r2SCAN on HSE06 geometries run on diamond cubic silicon [Fd-3m], Tc on a lattice site (Tc_Si), charge 0, spin 1/2, about D2d symmetry, nucleus: Si with 4 Si at 2.35 to 2.36 Å, 3.86 Å from the atom with the most spin, mean of 4 alike finished: site spin magnetisation (Voronoi-cell integration) = 0.024 electrons
r2SCAN+rVV10 run on ordinary-density a-SiO2 constructed with a bond-switching algorithm, one H2 molecule, at the limiting aperture of a single model cell, centered 2.53 Å from the closest atom of the undeformed glass, with a nearest contact of 2.58 Å from diffusant H to network O (remark: this method missed its lab check on average over such films; the glass is a bond-switching model) finished: permeation activation energy EP (maximum along the most favorable pathway through the glass, measured from the free gas) = 0.05 eV, bottleneck energy of the easiest diffusion path through the glass, relative to the most stable site = 0.18 eV, zero-point vibrational energy correction to the permeation barrier height = 0.07 eV
HSE06-D3(BJ)//r2SCAN+rVV10 run on α-Al2O3(0001), hydroxylated, 15.3 bridging OH groups/nm², reaction O-H* + O-AlEt2* → (O)2AlEt* + C2H6 (later ligand exchange; following O-H* + AlEt3 → O-AlEt2* + C2H6; the grafted Al is bonded to one O and one OH of the surface), surface supercell of 1.37 nm² (remark: not checked against measurements) finished: ΔE_rxn (separated products) = -0.96 eV, ΔE(ads. products), pre-desorption reaction energy = -1.27 eV, desorption energy of the volatile product = 0.31 eV
r2SCAN meta-GGA run on amorphous InGaZnO4 with a low mass density of 4.75 g cm⁻³, O atom (bonded to 2 In, 1 Ga and 1 Zn; 3.20 Å from the defect) at interstitial H (charge +1; as a hydroxyl; nearest metals Zn at 2.5 Å, In at 2.6 Å, Zn at 2.6 Å, In at 2.8 Å and In at 3.0 Å) (remark: not checked against measurements; a learned potential made the glass; without the cell's charged background, about 0.2 eV higher per unit of positive charge; with the core hole its sign may differ) finished: initial-state chemical shift of the O 1s binding energy from its mean in the defect-free film = 0.84 eV, initial-state oxygen 1s core-electron binding energy minus that of the same atom without the defect = 0.32 eV
RPBE on r2SCAN+rVV10 geometries run on one Al atom on free-standing monolayer 1H-WS2 with two neighbouring empty S columns (remark: the same calculation in r2SCAN+rVV10 missed its lab check) finished: maximum binding energy over all sites, relative to the free atom (positive = bound) = 2.08 eV, ETS − E_free atom for penetration through the sheet = -0.76 eV, energy at the global minimum site vs. adatom on the pristine sheet = -1.57 eV, ETS for penetration vs. adatom on the pristine sheet = -0.26 eV
optB88-vdW//rev-vdW-DF2 run on Mo(PF3)2 adsorbate on the silicon-terminated (112) face of tetragonal-phase MoSi2 (remark: the same calculation in rev-vdW-DF2 missed its lab check) finished: formation energy referenced to solid Mo and gas-phase HF, PH3 and H2 = -5.67 eV
optB88-vdW//rev-vdW-DF2 run on the reaction WO2Cl2* + Zn* → WO2Cl* + ZnCl* on W(110) (remark: the same calculation in rev-vdW-DF2 missed its lab check; a pose with a barely broken bond is lower; only an estimate, as no saddle converged) finished: barrier height from the separately adsorbed reactants = 0.23 eV
LAK ΔSCF on r2SCAN geometries run on amorphous Ga-Zn-O with Ga:Zn = 1:2, Ga atom (neighbours O at 1.91, 1.93, 1.93, 1.96 and 1.97 Å; nearest metal Zn at 2.77 Å; 3.17 Å from the defect) at interstitial H (charge +1; as a hydroxyl; nearest metals Zn at 2.5 Å, Zn at 2.5 Å, Zn at 2.7 Å, Zn at 2.9 Å and Zn at 3.2 Å) (remark: not checked against measurements; a learned potential made the glass; includes a lasting rearrangement of the glass; without the cell's charged background, about 0.2 eV higher per unit of positive charge) finished: ΔEB(Ga 2p) with respect to the pristine-film Ga average = -0.11 eV
transition-state theory on HSE06-D3(BJ)//r2SCAN+rVV10 run on a-HfO2 with a surface OH coverage of 6.7 per nm², reaction [C6H6N]* + Hf(MeCp)2Me2 → Me* + [C6H6N]Hf(MeCp)2Me (Hf(MeCp)2Me2 = dimethylbis(methylcyclopentadienyl)hafnium) at a full inhibitor layer of aniline (bound by aniline + OH* → C6H6N* + H2O; 4.2 per nm²), less one molecule per cell,, 1.19 nm² supercell, gas pressure 10 Pa (remark: not checked against measurements; one patch of a glass that a learned potential made; with estimated vibrations) finished: −kB d ln k_des/d(1/T) of the gaseous product at 250 °C = 1.27 eV, decadic logarithm of the rate constant for release of the gaseous product from the surface in s⁻¹ at 250 °C = 7.7
PBE0-D3(BJ)//ωB97X-D3(BJ) run on OsF4 → OsF3 + F (gas phase) (remark: not checked against measurements; a ground state's spin is unsure) finished: bond dissociation energy D_0 = 4.30 eV
r2SCAN+rVV10//rev-vdW-DF2 run on AlClI3(ads) → AlI3(ads) + Cl(ads) on NiAl(110) with mixed Al/Ni termination (remark: the same calculation in rev-vdW-DF2 missed its lab check; an adsorbate has partly split; no saddle was found on the path) finished: peak energy of the proposed reaction pathway with respect to the adsorbed reactant = 0.69 eV
r2SCAN meta-GGA run on a-InGaZnO (In:Ga:Zn = 1:2:1), O atom (bonded to 1 In and 2 Ga; 3.52 Å from the defect) at an O vacancy (charge 0; the missing O was bonded to 1 In, 1 Ga and 1 Zn; nearest metals Ga at 1.6 Å, Zn at 1.8 Å, In at 2.0 Å, Zn at 3.4 Å and Ga at 3.5 Å) (remark: not checked against measurements; a learned potential made the glass; with the core hole its sign may differ) finished: initial-state chemical shift of the O 1s binding energy from its mean in the defect-free film = 0.02 eV, initial-state oxygen 1s core-electron binding energy minus that of the same atom without the defect = -0.06 eV
ωB97X-D3(BJ) run on gaseous SnH2(OH)2⁻, doublet, anion of: dihydridodihydroxotin finished: min. Sn-H distance (centre to ligand) = 1.758 Å, longest Sn–H distance from the central atom to a ligand = 1.829 Å, min. Sn-O distance (centre to ligand) = 2.028 Å, longest Sn–O distance from the central atom to a ligand = 2.133 Å, ∠H–Sn–H = 100 °, narrowest H–Sn–O angle = 91 °
PBEsol ΔSCF on r2SCAN+rVV10 geometries run on bare Mo(110), O atom (bonded to C, and to 3 Mo of the surface) of intact adsorbed acetic acid, coverage 0.89 per nm² finished: BE(O 1s) relative to the Fermi edge with single-line experimental calibration = 532.00 eV
r2SCAN ΔSCF on HSE06 geometries run on a-SiO2 on a-InGaZnO4, O atom (bonded to 2 Ga at 1.82 to 1.92 Å and 1 In at 2.18 Å; 5.1 Å into the amorphous InGaZnO4 from the interface) in a stack (remark: atoms' shifts narrowly missed their lab check; one small model of the interface) finished: O 1s core-level shift with respect to the mean binding energy in the a-InGaZnO4 interior = -0.15 eV
B2GP-PLYP-D3(BJ)//ωB97X-D3(BJ) run on gaseous SF6, name: sulfur hexafluoride finished: AEA = 1.37 eV